1. GaIn5Se6 (space group Cm, no. 8), freestanding sheet, layer number N = 1: HSE06@PBE (remark: doubtful) electron affinity 4.07 eV